First-principles data

compound; case; functional; remark; relative energy with respect to the ferroelectric Pca2_1 phase [meV per formula unit]
P42/nmc tetragonal Hf0.5Zr0.5O2:(Nb,N), Nb on 6.25% of cation sites, N on 3.12% of anion sites; unstressed, disorder represented by a single Hf15Zr15Nb2O62N2 quasirandom cell; PBEsol; the same calculation in r2SCAN+rVV10 missed its lab check; 44.6
Pbca Hf0.5Zr0.5O2 doped with V on 12.5% of cation sites, charge-compensated by vacancies on 3.12% of cation sites; unstressed, disorder represented by a single Zr14Hf13V4O64 quasirandom cell; r2SCAN; not checked against measurements; 39.8
tetragonal (P42/nmc) ZrO2 with Ca on 3.12% of the cation sites and compensating vacancies on 1.56% of the O sites; stress-free, one quasi-random Zr31CaO63 cell; r2SCAN+rVV10; this method missed its lab check; 13.6
m-phase Hf0.5Zr0.5O2 (P21/c) containing calcium at 6.25% and niobium at 12.5% of all cations; unstressed, disorder represented by a single Hf13Zr13Nb4Ca2O64 quasirandom cell; r2SCAN; not checked against measurements; -68.5
antipolar Pbca-HfO2 with 6.25% of the host cations replaced by lutetium and 1.56% of the oxygen sites left vacant to compensate; unstressed, disorder represented by a single Hf30Lu2O63 quasirandom cell; HSE06 on r2SCAN+rVV10 geometries; not checked against measurements; -9.3
antipolar orthorhombic (Pbca) Hf0.5Zr0.5O2 with Lu on 3.12% of the cation sites and Ta on 3.12% of the cation sites; stress-free, one quasi-random Hf15Zr15LuTaO64 cell; HSE06 on r2SCAN+rVV10 geometries; not checked against measurements; -10.6
monoclinic P21/c ZrO2 with 3.12% cation-site Cd doping and 1.56% of O sites vacant for charge compensation; unstressed, disorder represented by a single Zr31CdO63 quasirandom cell; HSE06 on r2SCAN+rVV10 geometries; not checked against measurements; -61.7
calcium-doped tetragonal HfO2 (space group P42/nmc) with Ca on 9.38% of its cation sites and compensating vacancies on 4.69% of its O sites; unstressed, disorder represented by a single Hf29Ca3O61 quasirandom cell; r2SCAN; "the same calculation in r2SCAN+rVV10 missed its lab check; the polar phase is strongly distorted; a more distorted form of the stress-free polar phase is lower; the tetragonal cell is distorted, and is tetragonal only on average; nearer to cubic than to tetragonal"; -50.2